detailed balance with unit sticking on rev-vdW-DF2 predicts that Al(C2H5)2I* on Al-terminated Al3Ti(110) (remark: this method missed its lab check on binding energies; some starts fell apart, so it may be short-lived) has a lg(k_des/s⁻¹) at T = 200 °C of 3.5.

detailed balance with unit sticking on optB88-vdW//rev-vdW-DF2 predicts that Al(CH3CH(CH2)CH3)3 adsorbed on Al/Cu-terminated θ-CuAl2(101) (remark: the same calculation in rev-vdW-DF2 missed its lab check on binding energies; some starts fell apart, so it may be short-lived) has a lg(k_des/s⁻¹) at T = 200 °C of 4.4, a lg(k_des/s⁻¹) at T = 300 °C of 6.7 and a lg(k_des/s⁻¹) at T = 400 °C of 8.3.

detailed balance with unit sticking on rev-vdW-DF2 gives Al(dmap)I2 adsorbed on Al-terminated Ni2Al3(10-11) (dmap: 1-dimethylamino-2-propoxide) (remark: this method missed its lab check on binding energies; some starts fell apart, so it may be short-lived) a lg(k_des/s⁻¹) at T = 200 °C of -3.2, a lg(k_des/s⁻¹) at T = 300 °C of 0.5 and a lg(k_des/s⁻¹) at T = 400 °C of 3.1.

detailed balance with unit sticking on RPBE//rev-vdW-DF2 gives AlHI2 adsorbed on η2-CuAl(001) terminated by Al and Cu (axes b < c < a) (remark: the same calculation in rev-vdW-DF2 missed its lab check on binding energies) a lg(k_des/s⁻¹) at T = 200 °C of 2.4, a lg(k_des/s⁻¹) at T = 300 °C of 5.0 and a lg(k_des/s⁻¹) at T = 400 °C of 6.8.

detailed balance with unit sticking on rev-vdW-DF2 predicts that c-CH2CH2CH2CH2CHCH on Ti5Si3(0001) with mixed Si/Ti termination (remark: this method missed its lab check on binding energies; the program warned about an electronic state) has a lg(k_des/s⁻¹) at T = 200 °C of -1.7, a lg(k_des/s⁻¹) at T = 300 °C of 1.8 and a lg(k_des/s⁻¹) at T = 400 °C of 4.2.

detailed balance with unit sticking on optB88-vdW//rev-vdW-DF2 gives Ti(CH3)2Cp2 adsorbed on Si/Ti-terminated C54-TiSi2(131) (axes a < b < c) (remark: the same calculation in rev-vdW-DF2 missed its lab check on binding energies) a lg(k_des/s⁻¹) at T = 200 °C of -2.2, a lg(k_des/s⁻¹) at T = 300 °C of 1.3 and a lg(k_des/s⁻¹) at T = 400 °C of 3.7.

detailed balance with unit sticking on optB88-vdW//rev-vdW-DF2 gives Al(Me-amd)(CH3)2 adsorption on the Al/Ir-terminated (110) surface of IrAl (Me-amd: N,N'-dimethylacetamidinate) (remark: the same calculation in rev-vdW-DF2 missed its lab check on binding energies) a lg(k_des/s⁻¹) at T = 200 °C of 0.8.

detailed balance with unit sticking on optB88-vdW//rev-vdW-DF2 gives AlH(CH3)Cl adsorbed on the Al/Ru-terminated RuAl(110) surface (remark: the same calculation in rev-vdW-DF2 missed its lab check on binding energies) a lg(k_des/s⁻¹) at T = 200 °C of -12.2, a lg(k_des/s⁻¹) at T = 300 °C of -7.1 and a lg(k_des/s⁻¹) at T = 400 °C of -3.6.

detailed balance with unit sticking on rev-vdW-DF2 predicts that SiBr2I2/MoSi2(110) (tetragonal phase, Mo/Si-terminated) (remark: this method missed its lab check on binding energies) has a lg(k_des/s⁻¹) at T = 200 °C of -13.6, a lg(k_des/s⁻¹) at T = 300 °C of -8.3 and a lg(k_des/s⁻¹) at T = 400 °C of -4.5.

detailed balance with unit sticking on r²SCAN+rVV10//rev-vdW-DF2 gives Al(MeCp)(CH3)2 adsorbed on Al-terminated D023-ZrAl3(110) (remark: the same calculation in rev-vdW-DF2 missed its lab check on binding energies; some starts fell apart, so it may be short-lived) a lg(k_des/s⁻¹) at T = 200 °C of 2.1, a lg(k_des/s⁻¹) at T = 300 °C of 5.1 and a lg(k_des/s⁻¹) at T = 400 °C of 7.2.

detailed balance with unit sticking on r²SCAN+rVV10//rev-vdW-DF2 gives Al(N(CH3)2)2(Me-amd) adsorbed on Al-terminated NiAl(100) (Me-amd: N,N'-dimethylacetamidinate) (remark: the same calculation in rev-vdW-DF2 missed its lab check on binding energies) a lg(k_des/s⁻¹) at T = 200 °C of -22.8, a lg(k_des/s⁻¹) at T = 300 °C of -14.8 and a lg(k_des/s⁻¹) at T = 400 °C of -9.2.

detailed balance with unit sticking on RPBE//rev-vdW-DF2 predicts that MoH2Cp2 adsorbed on Mo(110) (remark: the same calculation in rev-vdW-DF2 missed its lab check on binding energies; an adsorbate's ring lies on the surface, and has nearly left its metal; some starts fell apart, so it may be short-lived) has a lg(k_des/s⁻¹) at T = 200 °C of -8.3, a lg(k_des/s⁻¹) at T = 300 °C of -3.8 and a lg(k_des/s⁻¹) at T = 400 °C of -0.7.

detailed balance with unit sticking on r²SCAN+rVV10//rev-vdW-DF2 predicts that BH2OC(CH3)(CHC(CH3)(O)) adsorbed on the Rh(100) surface (remark: the same calculation in rev-vdW-DF2 missed its lab check on binding energies; a lower, chelated state may have been missed; some starts fell apart, so it may be short-lived) has a lg(k_des/s⁻¹) at T = 200 °C of -11.4, a lg(k_des/s⁻¹) at T = 300 °C of -6.1 and a lg(k_des/s⁻¹) at T = 400 °C of -2.5.

detailed balance with unit sticking on rev-vdW-DF2 predicts that SiF3CH3* on Si-terminated Mo5Si3(110) (remark: this method missed its lab check on binding energies) has a lg(k_des/s⁻¹) at T = 200 °C of 12.7, a lg(k_des/s⁻¹) at T = 300 °C of 13.1 and a lg(k_des/s⁻¹) at T = 400 °C of 13.3.

detailed balance with unit sticking on r²SCAN+rVV10//rev-vdW-DF2 gives adsorbed SiBr3CH3 on the silicon-terminated (210) surface of HfSi (indexed with b < c < a) (remark: the same calculation in rev-vdW-DF2 missed its lab check on binding energies) a lg(k_des/s⁻¹) at T = 200 °C of 7.7, a lg(k_des/s⁻¹) at T = 300 °C of 9.2 and a lg(k_des/s⁻¹) at T = 400 °C of 10.2.

detailed balance with unit sticking on RPBE//rev-vdW-DF2 predicts that a CH2CCHC(CH2)OH surface species on NiSi(010) with Ni and Si in the outermost layer (axis lengths b < a < c) (remark: the same calculation in rev-vdW-DF2 missed its lab check on binding energies) has a lg(k_des/s⁻¹) at T = 200 °C of -1.5, a lg(k_des/s⁻¹) at T = 300 °C of 2.2 and a lg(k_des/s⁻¹) at T = 400 °C of 4.8.

detailed balance with unit sticking on optB88-vdW//rev-vdW-DF2 gives the CH3F adsorbate on Ir(100) (remark: the same calculation in rev-vdW-DF2 missed its lab check on binding energies) a lg(k_des/s⁻¹) at T = 200 °C of 11.6, a lg(k_des/s⁻¹) at T = 300 °C of 11.9 and a lg(k_des/s⁻¹) at T = 400 °C of 12.2.

detailed balance with unit sticking on RPBE//rev-vdW-DF2 gives the Pt(CH3)2(CO)2 adsorbate on Pt(111) (remark: the same calculation in rev-vdW-DF2 missed its lab check on binding energies) a lg(k_des/s⁻¹) at T = 200 °C of 7.2, a lg(k_des/s⁻¹) at T = 300 °C of 9.0 and a lg(k_des/s⁻¹) at T = 400 °C of 10.3.

detailed balance with unit sticking on optB88-vdW//rev-vdW-DF2 gives SiF2I2 adsorbed on the Co/Si-terminated CoSi2(110) surface (remark: the same calculation in rev-vdW-DF2 missed its lab check on binding energies) a lg(k_des/s⁻¹) at T = 200 °C of 8.1, a lg(k_des/s⁻¹) at T = 300 °C of 9.6 and a lg(k_des/s⁻¹) at T = 400 °C of 10.6.